{"compound": "H diffusion along the coincidence interface of Ir(111) with TiN(001)", "system": "surface cell ratio 16:11, misorientation 4.3°, ε1 = 3.6% and ε2 = 0.3% in TiN", "method": "r²SCAN", "remark": "this method missed its lab check; an idealized interface", "Q ∥ [-101] (incl. any defect formation) [eV]": 0.32, "Q ∥ [1-21] (incl. any defect formation) [eV]": 0.32, "activation energy difference relative to bulk diffusion, along the easiest direction [eV]": 0.02, "Q_gb,min − Q_bulk + E_seg [eV]": -0.81}
{"compound": "P42/nmc tetragonal HfO2, Sc on 6.25% of cation sites, compensating O vacancies on 1.56% of O sites", "system": "in-plane lattice fixed to the polar phase's (111) plane at -1% biaxial strain, most stable orientation of this phase, one Hf30Sc2O63 special quasirandom structure", "method": "r²SCAN+rVV10", "remark": "this method missed its lab check; the tetragonal cell is distorted, and is tetragonal only on average", "total energy difference with respect to the Pca2_1 ferroelectric film [meV per formula unit]": 41.4}
{"compound": "4H-SiC", "system": "defect pair of a vanadium substitutional on Si and a Mg substitutional on Si, 4H polytype, charge +1, spin 1, on the hexagonal site of Si and the quasi-cubic site of Si, about Cs symmetry, nucleus: C with 3 Si at 1.85 to 1.86 Å and 1 Mg at 2.16 Å, 3.41 Å from the atom with the most spin", "method": "PBEsol on HSE06 geometries", "carbon-13 contact hyperfine coupling [MHz]": 11.9, "dipolar part of the ¹³C hyperfine interaction, (A∥ − A_iso)/2 [MHz]": 12.1, "local spin population from Voronoi analysis [electrons]": 0.271}
{"compound": "amorphous mixed oxide of indium, gallium and zinc in the atomic proportions 5:1:3", "system": "Zn atom (bonded to 4 O; 3.71 Å from the defect) at an O vacancy with one H 2.4 Å away (charge -1; as H on metal; the missing O was bonded to 2 In, 1 Ga and 1 Zn; the metals nearest to the vacant site are In at 1.5 Å, In at 1.8 Å, Zn at 2.6 Å, Ga at 2.9 Å and Zn at 3.7 Å)", "method": "r²SCAN", "remark": "such values missed their lab check; a learned potential made the glass; it may ionize in a larger cell; metals trap two of the electrons, and in HSE06 such forms are almost never as stable as charge +1", "C_Q(⁶⁷Zn) [MHz]": -12.7, "η (EFG)": 0.28}